DFT results

The etch step (*O)3SiCl + HF(g) + H2O(g) → (*O)3SiF + HCl(g) + H2O(g) (HF replacing Cl, with H2O as the proton's relay) on α-cristobalite SiO2(101) surface with 4.9 single silanols/nm² (1.63 nm² cell) was studied in HSE06-D3(BJ)//r2SCAN+rVV10 with a CCSD(T) cluster correction (remark: r2SCAN+rVV10 missed its lab check on barriers), where its E_act (adsorbed reactants → TS) equals 1.22 eV, its E_TS (relative to separated reactants) equals 0.09 eV and its overall activation energy (maximum energy rise from any state to any later state, desorption included) equals 1.22 eV. Within RPBE//r2SCAN+rVV10, the etch step (*Si)2(*SiH)Si(NH2) + H2O(g) → (*Si)2Si(NH2)(OH) + *SiH2 (H2O breaking the Si-Si dimer bond) on Si(100)-(2×1), with one H on each dimer atom (1.18 nm² cell) (remark: r2SCAN+rVV10 missed its lab check on barriers) is found to have an E_act (adsorbed reactants → TS) of 1.52 eV, an E_TS (relative to separated reactants) of 1.50 eV and an activation energy of the reverse reaction of 1.79 eV.